BiIrO4 (P21/c) by DFT-r2SCAN (remark: the crystal is unstable) → energy cost of O2 loss -0.97 eV per molecule
BaTiW29Al4Ge2B32 (Cmmm) by DFT-r2SCAN → incompressibility 207 GPa
Sc2HfO5 (Cmcm), (110) facet, against: GaAs by DFT-r2SCAN → semilocal ionization energy 6.61 eV, semilocal EA 1.31 eV
ordered ZnSn0.5Si0.5N2 (Pmn21) by DFT-r2SCAN → mass per unit volume 5.90 g/cm^3, energy relative to the most stable decomposition products 21 meV per atom, cohesion energy 4.26 eV atom⁻¹
GaTi15O32 (Pm) by r2SCAN+U → mass per unit volume 3.92 g/cm^3, energy relative to the most stable decomposition products 34 meV per atom
Sr2PaN3 (Fddd), (103) facet by r2SCAN+rVV10 → γ_surf 0.9 J/m^2
Ca3Si4B12 (Cmmm) by DFT-r2SCAN → mass per unit volume 2.49 g/cm^3, energy relative to the most stable decomposition products 58 meV per atom, cohesion energy 5.58 eV atom⁻¹, DOS at EF 0.13 per eV per atom
CsNi27Ge9Te18 (R3m) by r2SCAN+rVV10 → elongation of the crystal's equilibrium form 1, flatness of the Wulff construction 7.19, dominant facet family's share of the equilibrium crystal shape (ECS) area 75 %, 5 nm particle formation energy -0.170 eV atom⁻¹